DFT results

## clean NiSi(010) surface (indexed in Pnma with b as the shortest axis), surface Si atom (bonded to 4 Ni and Si, and to O of the adsorbate; 0.1 Å above the adsorbate-free surface's top heavy atom) beside intact adsorbed HCOOH, adsorbed at a surface density of 0.89 × 10¹⁴ per cm²
r2SCAN+rVV10 results
remark: the thin slab distorts; the surface is metastable, as it has a lower form
length of the shortest silicon–nickel bond: 2.28 angstrom
maximum Si–Ni bond length: 2.41 angstrom
r(Si-Si): 2.48 angstrom
length of the Si-O bond to the adsorbed species: 1.69 angstrom